Simulation summary

With rev-vdW-DF2, we obtain for BHF2* → BF2* + H* on Mo(111) (remark: this method missed its lab check; no saddle was found on the path) a maximum energy along the proposed reaction path, relative to the adsorbed reactant of 0.12 eV and an E_max of the proposed path vs. gas-phase reactant of -1.06 eV.

Calculations on the reaction Ti(CH2)(CH3)Cp2* → Ti(CH3)Cp2* + CH2* on Al-terminated Al3Ti(110) with RPBE//rev-vdW-DF2 (remark: no saddle was found on the path) yield a maximum energy along the proposed reaction path, relative to the adsorbed reactant of 0.18 eV.

Calculations on the reaction Mo(CH3C(CH2)(CH3)N)* → Mo* + CH3C(CH2)(CH3)N* on Si-terminated tetragonal MoSi2(112) with r2SCAN+rVV10//rev-vdW-DF2 (remark: the same calculation in rev-vdW-DF2 missed its lab check; no saddle, and the path may rise further) yield a maximum energy along the proposed reaction path, relative to the adsorbed reactant of 0.69 eV.

With rev-vdW-DF2, we obtain for the reaction AlH3(N(CH3)3)* → AlH2(N(CH3)3)* + H* on Ru(0001) precovered with 13.8 Al per nm² (1.02 nm² cell) (remark: this method missed its lab check on clean surfaces' barriers; an adsorbed state may be short-lived; the surface itself rearranges; no saddle, as the path falls straight to the products; further bonds break past the saddle; the top lies below the separated reactants or products) a maximum energy along the proposed reaction path, relative to the adsorbed reactant of -0.02 eV.